We ran vdW-DF-cx on a (110)-oriented tetragonal Ru-Pt compound RuPt surface (P4/mmm, tetragonal) (d_slab = 11.4 Å) (remark: doubtful: it includes the strain energy of another functional's geometry) and found that its surface energy is 3.0 J m⁻².
When the (001) surface of V2NiSi2 (C2/m) (15.2 Å film) is calculated with PET-OMat-S (machine-learned potential), the surface energy is 2.2 J m⁻².
When the (100) surface of TaNi5 (Cmmm) (7.2 Å film) is calculated with PET-OMat-S (machine-learned potential), the surface energy is 2.5 J m⁻².
We ran PBEsol on a (010)-oriented orthorhombic Ti-Ir compound Ti3Ir surface (Immm, orthorhombic) (d_slab = 6.6 Å) and found that its surface energy is 2.3 J m⁻².
When a (101)-oriented tetragonal hafnium cobalt phosphide Hf4CoP surface (P4/mcc, tetragonal) (d_slab = 4.0 Å) is calculated with MACE-MPA-0 (machine-learned potential), the surface energy is 1.8 J m⁻².
We ran r2SCAN on the (110) surface of Ti3ZnAl2 (P4/mmm) (7.9 Å film) and found that its surface energy is 1.8 J m⁻².
We ran mBEEF on a (110)-oriented L21 AlNi2V surface (d_slab = 6.1 Å) (remark: doubtful: it includes the strain energy of another functional's geometry) and found that its surface energy is 2.2 J m⁻².
We ran MACE-MPA-0 (machine-learned potential) on the (010) surface of Y2CuAl3 (Cm) (6.6 Å film) and found that its surface energy is 1.2 J m⁻².
When the (001) surface of V10Mn (C2/m) (4.9 Å film) is calculated with r2SCAN (remark: doubtful), the surface energy is 2.6 J m⁻².
We ran PET-MAD-S 1.6 (machine-learned potential) on a (11-20)-oriented rhombohedral Mg-Ti-Rh compound Mg3TiRh4 surface (R-3m, rhombohedral) (d_slab = 4.3 Å) and found that its surface energy is 1.9 J m⁻².
We ran MS-B86bl on a (111)-oriented L12-ordered Cu3Ag surface (d_slab = 8.6 Å) (remark: doubtful: it includes the strain energy of another functional's geometry) and found that its surface energy is 1.2 J m⁻².
When the (110) surface of Sr5AgZn4 (P4/mmm) (5.4 Å film) is calculated with PET-OMAD-S (machine-learned potential), the surface energy is 0.4 J m⁻².
We ran HSEsol on the (100) surface of FePdNi4 (C2/m) (11.3 Å film) (remark: doubtful: it includes the strain energy of another functional's geometry) and found that its surface energy is 2.1 J m⁻².
We ran PBEsol+D3(BJ) on a (10-10)-oriented trigonal Cs3ClBr2 surface (P-3m1, trigonal) (d_slab = 8.7 Å) (remark: doubtful: it includes the strain energy of another functional's geometry) and found that its surface energy is 0.4 J m⁻².
We ran r2SCAN+SOC on the (11-20) surface of PdSnSe2 (R-3m) (5.9 Å film) and found that its surface energy is 0.4 J m⁻².
We ran rVV10 on a (100)-oriented tetragonal titanium vanadium nitride TiVN surface (P4/nmm, tetragonal) (d_slab = 6.0 Å) (remark: doubtful: it includes the strain energy of another functional's geometry) and found that its surface energy is 3.0 J m⁻².